DFT results

LDA run on Ba3Fe2PbO9 [P-3m1] (remark: not the ground state) finished: density of states within about 0.4 eV of the Fermi energy = 0.281 states/eV per atom, electron spin polarization in an energy window around EF = -26.94 %, maximum local spin moment = 2.841 μB
DSH run on HMnOI [Pmc21, No. 26] finished: maximum local spin moment = 4.681 μB
MACE-MPA-0 (machine-learned potential) run on Pd2Rh4Sc2B [I4/mmm, No. 139] finished: C44 = 67.22 GPa, isotropic Poisson ratio (VRH) = 0.332, polycrystalline longitudinal elastic wave velocity vl = 5.358 km s⁻¹, vt (polycrystal) = 2.687 km s⁻¹, θD from the mean sound velocity = 366.1 K
PBEsol run on CuRb2Cs3SbP [R3m, No. 160] finished: mean atomic volume = 37.0 Å3/atom
r2SCAN run on ScLaZn6 [P4/mmm, No. 123] finished: mean atomic volume = 18.0 Å3/atom
MACE-MPA-0 (machine-learned potential) run on PdCo3Fe [P-1, No. 2], uniaxial strain ε = +1.5% along [010] finished: strain energy Es = 1.561 meV per atom, uniaxial stress (+ tensile, − compressive) = 2.761 GPa
PBEsol+DMFT run on PtPd4Mn [C2/m, No. 12], (001) biaxial strain, ε = +2% finished: largest paramagnetic-state d-shell local moment at long times = 4.105 μB, max. instantaneous d moment = 4.181 μB
LDA run on Rb2ZnHgF6 [Fm-3m] finished: formation enthalpy = -2.46 eV atom⁻¹